Simulation summary

Calculations on the nearest metal to an H on metal at an O vacancy holding one H (charge -1; with two electrons trapped on metals) in amorphous InGaZnO4 cooled from the melt at 270 K/ps with HSE06 ΔSCF on r2SCAN geometries (remark: not checked against measurements; a learned potential made the glass; without the cell's charged background, about 0.2 eV higher per unit of positive charge; most sites may ionize in a larger cell; most sites include a lasting rearrangement of the glass; most sites are probably less stable than at charge +1) yield a Zn 2p XPS binding-energy shift from the element's average in the defect-free film (mean over 7 Zn-occupied sites) of 0.24 eV, a lowest Zn 2p chemical shift from the mean zinc binding energy in the defect-free film (7 sites where the atom is zinc) of -0.03 eV and a highest Zn 2p core-level shift among 7 Zn sites, relative to the mean Zn 2p binding energy of the defect-free film of 0.68 eV.
With transition-state theory on HSE06-D3(BJ)//r2SCAN+rVV10, we obtain for the reaction Si3H8 → SiH2(SiH3)* + SiH3* (opening one of the surface's Si-O bonds) on dried amorphous SiO2, with strained, exposed Si and 1.4 free OH per nm² (1.45 nm² cell, gas at 10 Pa) (remark: r2SCAN+rVV10 missed its lab check on sticking probabilities; one patch of a glass that a learned potential made; the slab has a lower form; with estimated vibrations) a common logarithm of the forward reaction rate coefficient (per second, from the adsorbed state) at 250 °C of 0.2.